Calculated properties

We ran DFT-PBE on ordered SrZr<sub>0.5</sub>Hf<sub>0.5</sub>O<sub>3</sub> (space group I4/m) (remark: without LO-TO splitting) and found that its highest Γ-point phonon frequency is 790 cm⁻¹.

We ran PET-OMat-S (machine-learned potential) on Zr<sub>2</sub>W<sub>3</sub>N<sub>5</sub> (space group I4/mmm) (remark: without LO-TO splitting) and found that its highest Γ-point phonon frequency is 621 cm⁻¹.

We ran DFT (r2SCAN) on VTaO<sub>4</sub> (space group Cmc2<sub>1</sub>) (remark: not the ground state) and found that its CBM effective mass is 1.66 m_e.

When Hg5MnSe2Te4 (space group Cm) is calculated with MACE-MPA-0 (machine-learned potential) (remark: without LO-TO splitting), the highest Γ-point phonon frequency is 185 cm⁻¹.